DFT results

compound	symmetry	system	theory	remark	result
orthorhombic VRh intermetallic	Cmmm, No. 65	(100) face, 11.5 Å film	HISS	-	work function 4.56 eV
orthorhombic LuB<sub>2</sub>C	Pbam, No. 55	germanium incorporated on the carbon sublattice, 1 in 8	MS1	doubtful: it includes the strain energy of another functional's geometry	substitution energy E<sub>sub</sub> 3.58 eV